Calculated properties

(111)-oriented Si slab with one Si-H bond per top atom, to which 2.6 HCl per nm² is then added, recoil ejection of SiCl3 from the surface, entire SiCl₃ fragment knocked perpendicularly away from the surface, initially held by 1 Si–Si bond with its Si atom 0.82 Å lower than the highest atom, lateral cell area 1.15 nm², 0 K by r2SCAN molecular dynamics (remark: this method missed its lab check on differences between elements' cohesive energies; the threshold for a recoil of one of its atoms alone could be quite different) -> recoil ejection threshold 3.90 eV, recoil threshold in units of the frozen-atom removal energy 1.37
Si0.5Ge0.5(100)-(2×1), with one H on each dimer atom, then modified (added HCl: 4.9 per nm²), recoil ejection of Cl from the surface, kick along the outward normal to the Cl atom, which has 1 Cl-Si bond to the surface and is outermost, 1.22 nm² cell at 0 K by r2SCAN molecular dynamics (remark: not checked against measurements) -> threshold recoil energy (at which the Cl leaves as Cl3Si) 4.12 eV
Si₃N₄(101̄0) (β phase, NH₂ coverage: 4.5 nm⁻², NH coverage: 4.5 nm⁻²), recoil ejection of NH2 from the surface, COM kick to NH₂ along the outward normal, 1 N-Si bond to slab, group's N at depth 0.52 Å from topmost atom, A_cell = 1.32 nm², T = 0 K by r2SCAN molecular dynamics (remark: not checked against measurements; the threshold for a recoil of one of its atoms alone could be quite different) -> recoil ejection threshold 5.22 eV, recoil threshold in units of the frozen-atom removal energy 1.12
(110) surface of tungsten, initially bare, with 1.2 chlorine atoms added per square nanometer, recoil ejection of Cl from the surface, chlorine at the very top of the slab, attached through 3 Cl–W bonds, recoiling perpendicularly outward, 0 K, 0.85 nm² cell by r2SCAN molecular dynamics (remark: this method missed its lab check on differences between elements' cohesive energies) -> recoil ejection threshold 4.32 eV, recoil threshold in units of the frozen-atom removal energy 1.01